Simulation summary

At the ωB97M-V/C-PCM//B3LYP-D4 with no outer waters and a literature proton hydration energy level, the aqueous half-reaction [Cu(S2O3)(H2O)3] + e⁻ ⇌ [Cu(S2O3)(H2O)3]⁻ (ligand, in any protonation state: thiosulfate) (remark: the same calculation in ωB97M-V/SMD missed its lab check) shows a standard reduction potential vs. SHE of 0.66 V. At the ωB97M-V/SMD//B3LYP-D4 with 12 explicit outer waters level, the aqueous half-reaction [Co(NH3)5(H2O)]³⁺ + e⁻ ⇌ [Co(NH3)5(H2O)]²⁺ (remark: the method's mean absolute error on like measurements is 0.19 V) shows a standard reduction potential vs. SHE of 0.50 V. According to ωB97M-V/C-PCM//B3LYP-D4 with no outer waters and a literature proton hydration energy, the aqueous half-reaction [IrCl2(H2O)4]²⁺ + e⁻ ⇌ [IrCl2(H2O)4]⁺ (remark: the same calculation in ωB97M-V/SMD missed its lab check) has a standard reduction potential vs. SHE of 2.97 V. According to LC-ωPBE-D3(BJ)/SMD//B3LYP-D4 with no outer waters, the aqueous half-reaction [MoO3F2(H2O)]²⁻ + H⁺ + e⁻ ⇌ [MoOF2(OH)3]²⁻ (remark: the same calculation in ωB97M-V/SMD missed its lab check; the method's mean absolute error on like measurements is 0.44 V) has a standard reduction potential vs. SHE of 0.26 V. According to ωB97M-V/SMD//B3LYP-D4 with 12 explicit outer waters, the aqueous half-reaction [Ir(OH)3(H2O)3]⁺ + e⁻ ⇌ [Ir(OH)3(H2O)3] (remark: the method's mean absolute error on like measurements is 0.19 V) has a standard reduction potential vs. SHE of 0.82 V. At the ωB97M-V/C-PCM//B3LYP-D4 with no outer waters level, the aqueous half-reaction [AsO(OH)3] + 2 H⁺ + 2 e⁻ ⇌ [As(OH)3] + H2O (remark: the same calculation in ωB97M-V/SMD missed its lab check) shows a standard reduction potential vs. SHE of 0.69 V. At the ωB97M-V/SMD//B3LYP-D4 with no outer waters level, the aqueous half-reaction [MoOCl(OH)3(H2O)]⁻ + H⁺ + e⁻ ⇌ [MoCl(OH)4(H2O)]⁻ (remark: this method missed its lab check; the method's mean absolute error on like measurements is 0.49 V) shows a standard reduction potential vs. SHE of -0.28 V. At the ωB97M-V/SMD//B3LYP-D4 with 12 explicit outer waters level, the aqueous half-reaction [RuF(H2O)5]²⁺ + e⁻ ⇌ [RuF(H2O)5]⁺ (remark: the method's mean absolute error on like measurements is 0.19 V) shows a standard reduction potential vs. SHE of 0.15 V.